Within PBEsol ΔSCF on r2SCAN+rVV10 geometries, an O atom (in C5O5W; bonded to C; one of 5 alike) of reacted W(CO)6 (split into C5O5W (on Cu) and CO (on Cu)) on bare Cu(111) (coverage 1.14 per nm²) (remark: its lab check passed, but had no case like this; other products may be lower; a charge-transfer final state, so the main line may lie higher) is found to have an O 1s BE (vs. EF, one-point calibration to experiment) of 532.44 eV.

A surface O atom (bonded to H and 2 Hf, and to Hf of the adsorbate; 0.1 Å above the adsorbate-free surface's top heavy atom) beside the adsorbed product of the step O-H* + HfCl4 → O-HfCl3* + HCl on hydroxylated monoclinic HfO2(001), with 7.6 bridging OH per nm² (coverage 0.95 per nm²) was studied in PBEsol ΔSCF on r2SCAN+rVV10 geometries (remark: its lab check passed, but had no case like this; the product may have lower forms), where its O 1s binding energy (referenced to the vacuum level of the adsorbate-free surface, calibrated to one measured line) equals 537.45 eV and its oxygen 1s core-electron binding energy shift (ΔCEBE) from the same level in the substrate equals 2.05 eV.

Within PBEsol ΔSCF on r2SCAN+rVV10 geometries, a surface O atom (bonded to Si, and to In of the adsorbate; 0.5 Å below the adsorbate-free surface's top heavy atom; one of 2 alike) beside the adsorbed product of the step O-H* + (O)2InMe* → (O)3In* + CH4 (earlier: InMe3 binds at O-H and loses Me as CH4, then the grafted group loses Me as CH4 to another O-H) on amorphous SiO₂ surface with OH at an areal density of 4.1 nm⁻² (coverage 0.69 per nm²) (remark: its lab check passed, but had no case like this; one small patch, and a learned potential made the glass; the surface is metastable, as it has a lower form; the product may have lower forms) is found to have an O 1s binding energy (referenced to the vacuum level of the adsorbate-free surface, calibrated to one measured line) of 537.32 eV and an oxygen 1s core-electron binding energy shift (ΔCEBE) from the same level in the substrate of -0.84 eV.

An O atom (bonded to O and Al of the surface) of adsorbed atomic O on clean amorphous Al₂O₃ (coverage 0.90 per nm²) was studied in HSE06 ΔSCF on r2SCAN+rVV10 geometries (remark: one small patch, and a learned potential made the glass; less sure, as electrons probably drifted into a level that the hole pulls down), where its O 1s binding energy (referenced to the vacuum level of the adsorbate-free surface, calibrated to one measured line) equals 537.48 eV and its oxygen 1s core-electron binding energy shift (ΔCEBE) from the same level in the substrate equals 0.65 eV.

A surface O atom (bonded to Zn and Ga, and to Al of the adsorbate; 0.6 Å below the adsorbate-free surface's top heavy atom) beside the adsorbed product of the step O-AlMe(OiPr)* + H2O → O-Al(OH)(OiPr)* + CH4 (earlier: AlMe2(OiPr) monomer binds at O-H and loses Me as CH4) on amorphous InGaZnO₄ surface with OH at an areal density of 6.9 nm⁻² (coverage 0.86 per nm²) was studied in PBEsol ΔSCF on r2SCAN+rVV10 geometries (remark: its lab check passed, but had no case like this; one small patch, and a learned potential made the glass; the surface is metastable, as it has a lower form; the product may have lower forms), where its O 1s binding energy (referenced to the vacuum level of the adsorbate-free surface, calibrated to one measured line) equals 535.23 eV and its oxygen 1s core-electron binding energy shift (ΔCEBE) from the same level in the substrate equals 0.59 eV.

An O atom (bonded to C, and to Ru of the surface) of intact adsorbed acetic acid on bare Ru(0001) (coverage 0.99 per nm²) was studied in PBEsol ΔSCF on r2SCAN+rVV10 geometries, where its O 1s BE (vs. EF, one-point calibration to experiment) equals 532.24 eV.

Within PBEsol ΔSCF on r2SCAN+rVV10 geometries, an O atom (bonded to C, and to Si of the surface; one of 2 alike) of intact adsorbed CO2 on clean CoSi₂(111) surface with Si–Co–Si trilayer termination (coverage 0.91 per nm²) (remark: its lab check passed, but had no case like this) is found to have an O 1s BE (vs. EF, one-point calibration to experiment) of 531.74 eV.

Within PBEsol ΔSCF on r2SCAN geometries, an O atom (bonded to 2 Si at 1.60 to 1.61 Å with an angle of 146°; 5.0 Å into the amorphous SiO2 from the electrode's outer plane) in a stack of a-SiO₂ between two W(110) contacts (1.8 extra O/nm²) (remark: atoms' shifts narrowly missed their lab check; one small model of the interface; the stack has a lower, rebuilt form; the oxide's binding energies are probably too high) is found to have an O 1s BE (vs. EF, calibrated to one measured line) of 532.92 eV.

Within RPBE ΔSCF on r2SCAN+rVV10 geometries, an O atom (bonded to Ta of the surface) of reacted O3 (split into 3 × O (on Ta)) on clean, distorted cubic TaN(100) surface (coverage 0.65 per nm²) (remark: its lab check passed, but had no case like this; the thin slab distorts; the surface is metastable, as it has a lower form; the slab is probably too thin, so it may be 0.4 eV off; other products may be lower) is found to have an O 1s BE (vs. EF, one-point calibration to experiment) of 529.90 eV.

Within PBEsol ΔSCF on r2SCAN+rVV10 geometries, an O atom (in C2H5O; bonded to C, and to 3 Mo of the surface) of reacted SiMe3(OEt) (split into C3H9Si (on O) and C2H5O (on Mo)) on Mo(110), with half a layer of O in threefold hollows (2×1) (coverage 0.89 per nm²) (remark: its lab check passed, but had no case like this; other products may be lower) is found to have an O 1s BE (vs. EF, one-point calibration to experiment) of 532.16 eV.

Within RPBE ΔSCF on r2SCAN+rVV10 geometries, an O atom (bonded to H and C; donating an H bond to O) of intact adsorbed acetic acid on Ir(111)-(2×2)-O (θ = 1/4, fcc sites) (coverage 0.98 per nm²) (remark: at best metastable, as a reacted form is lower) is found to have an O 1s BE (vs. EF, one-point calibration to experiment) of 533.14 eV.